DFT-PBEsol run on PbCdNa2S2Se2 (space group Fmm2) finished: formation energy = -0.58 eV per atom
DFT-PBEsol run on HgCdSSe (space group P63mc) finished: formation energy = -0.39 eV per atom
BEEF-vdW run on AlIn4P5 (space group R3m) finished: formation energy = -0.28 eV per atom
DFT-PBEsol run on In3TePS (space group P3m1) finished: formation energy = -0.27 eV per atom
r2SCAN+rVV10 run on ZrCuSiAs-type ZnLaAsO finished: formation energy = -2.11 eV per atom
r2SCAN+D3(BJ)-ATM run on TaScCa2O6 (space group R-3) finished: formation energy = -3.52 eV per atom
DFT-PBEsol run on CaC4O4 (space group I41/amd) finished: formation energy = -1.18 eV per atom
DFT (LDA) run on W4SeS3Te4 (space group Cm) (remark: doubtful: it includes the strain energy of another functional's geometry) finished: formation energy = -0.49 eV per atom
DFT-PBEsol run on PtRuMoW (space group Pmmm) finished: formation energy = -0.20 eV per atom
WC run on Hf2MoCN2 (space group Imm2) (remark: doubtful: it includes the strain energy of another functional's geometry) finished: formation energy = -1.17 eV per atom
PET-OMAD-S (machine-learned potential) run on Zn3Cu2Sc3 (space group P-62m) finished: formation energy = -0.29 eV per atom
r2SCAN+D3(BJ) run on Al2AgO3Cl (space group Cm) (remark: doubtful: it includes the strain energy of another functional's geometry) finished: formation energy = -2.36 eV per atom
DFT-HSE06 run on Cu3RuY4 (space group P4/mmm) finished: formation energy = -0.33 eV per atom
OFR2 run on Sn3Ag (space group R-3m) finished: formation energy = 0.12 eV per atom
DFT-r2SCAN run on Ga3AlAsSbP2 (space group Pmm2) finished: formation energy = -0.43 eV per atom
PET-OMat-S (machine-learned potential) run on In8Mg (space group I4/mmm) finished: formation energy = -0.02 eV per atom
DFT-HSE06 run on K3F2Cl (space group P-3m1) finished: formation energy = -2.52 eV per atom
DFT-PBEsol run on K2ScSbTe4 (space group P2/m) finished: formation energy = -0.88 eV per atom
DFT-r2SCAN run on BaGeO (space group R-3m) finished: formation energy = -1.56 eV per atom
DFT-PBEsol run on Ga2TaSbO8 (space group Cmmm) finished: formation energy = -2.04 eV per atom
DFT-r2SCAN run on PtHf (space group Pmma) finished: formation energy = -1.06 eV per atom [lab value: PtHf (phase not stated): formation enthalpy = -226.7 kJ/mol, or -1.175 eV/atom (crystal structure not reported)]
WC run on Ag2PbSnS2Se2 (space group C2) (remark: doubtful: it includes the strain energy of another functional's geometry) finished: formation energy = -0.27 eV per atom
rVV10 run on CoSbS4 (space group C2/m) finished: formation energy = -0.37 eV per atom
DFT-HSE06 run on Ni4HgCa (space group F-43m) (remark: doubtful: the cells may be in different spin or electronic states, so their differences needn't come from the stated change) finished: formation energy = -0.10 eV per atom
DFT-PBEsol run on In2Cu3ScO6 (space group P-3m1) finished: formation energy = -1.57 eV per atom
PET-OMat-S (machine-learned potential) run on W2V (space group I4/mmm) finished: formation energy = -0.09 eV per atom
DFT-r2SCAN run on Li2Ga2SeS3 (space group C2) finished: formation energy = -1.17 eV per atom
DFT-r2SCAN run on BiKS2 (space group R3m) finished: formation energy = -0.91 eV per atom
SCAN+rVV10 run on Al3Cu3Pt2 (space group P-62m) (remark: doubtful: it includes the strain energy of another functional's geometry) finished: formation energy = -0.69 eV per atom
SevenNet-l3i5 (machine-learned potential) run on MoW2Ru3Ni6 (space group C2/m) finished: formation energy = -0.02 eV per atom
optPBE-vdW run on HgB2Si8N8 (space group P-3m1) finished: formation energy = 1.10 eV per atom
PET-OMat-S+D3(BJ) (machine-learned potential) run on In2IBr (space group P-1) finished: formation energy = -0.65 eV per atom